Cu2Ag3 (space group Immm), keeping the Au2Ag3 lattice | r2SCAN meta-GGA | density of states within about 0.2 eV of the Fermi energy: 0.284 states/eV per atom
RuTi2 (space group I4/mmm) | r2SCAN meta-GGA | cell length a: 3.075 angstrom | length of lattice vector c: 9.626 angstrom | ρ_calc: 7.180 g cm⁻³ | mean nearest-neighbour distance: 2.642 angstrom | mean Ti–neighbor distance (14 nearest neighbors): 2.893 angstrom
Mo3In (space group Pm-3n) | HSE06 hybrid DFT | polycrystalline Poisson's ratio ν (Hill average): 0.309 | polycrystalline longitudinal sound velocity: 6.011 km/s | polycrystalline shear wave velocity: 3.160 km/s | elastic Debye temperature θ_D: 415.6 K
Cd2Sn2AsP3 (space group C2) | HSE06 hybrid DFT | calculated direct band gap: 0.924 eV
Na3Ca3P2Sb (space group P-62m) | r2SCAN+D4 (remark: doubtful) | mean electronic dielectric constant ε_∞: 7.516 | directionally averaged long-wavelength refractive index: 2.741
AlPS2TeSe (space group P1), superlattice, 2/2 stacking | PET-OMAD-S (machine-learned potential) | average volume per atom: 25.5 A^3/atom
In2Al2PAs3 (space group P-4m2), +2% biaxial strain in the (110) plane | HSE12 | calculated band-gap energy: 1.70 eV
La2NiSi (space group R3m), keeping the La2NiGa lattice | LDA (VWN) | calculated band-gap energy: 0.00 eV